Calculated properties

1. SrCaZrVO6 (F-43m): HSE06 net spin moment 0.10 μ_B/atom
2. Hg3Mn3Se2Te4 (P3m1): PBEsol net spin moment 1.23 μ_B/atom